| Compound | Space group | System | Method | Vacuum work function [eV] |
|---|---|---|---|---|
| SrCoSi | P4/nmm | (100) surface, 5.8 Å film | LDA | 2.91 |
| (100) tetragonal LaPtAlSi2 surface | I4mm, #107 | 10.9 Å thick film | r²SCAN+SOC | 3.84 |
| SrLaPt2P2 | P-3m1 | (11-20) surface, 6.2 Å film | GGA-PBEsol | 3.72 |
| (001) orthorhombic RuNiAl surface | Cmcm, #63 | 3.8 Å thick film | GGA-PBEsol | 4.71 |